Simulation summary

Formula & Case & Method & Remark & Result \\
\hline
HfO2/SiO2 bilayer on Si(110) & Si dangling bond (backed by three Si, a centre of the Pb family) near the interface, 0.8 Å into the silicon from its upper (110) interface with SiO2 (interface 1) & HSE06 & one site in one model; this method failed its lab check & +1/0 trap level above the silicon valence band edge 0.17 eV; trap level depth E_c − E_t for the +1/0 transition, relative to E_c of silicon 0.95 eV; (+1/0) charge transition level above the a-SiO2 VBM 3.71 eV; separation between the amorphous SiO2 conduction-band edge and the +1/0 trap level, E_C − E_t 3.76 eV; (+1/0) charge transition level above the a-HfO2 VBM 3.03 eV; separation between the amorphous HfO2 conduction-band edge and the +1/0 trap level, E_C − E_t 2.52 eV \\
interstitial hydrogen near the Si4O5N2/Si(001) heterointerface & 0.5 Å deep in the Si from interface 2, bonds to 1 N at charge +1 vs. 1 Si at charge -1 & HISS & one site in one model; a metastable level in HSE06; the same calculation in HSE06 missed its lab check & 0/-1 trap level above the silicon valence band edge 1.01 eV \\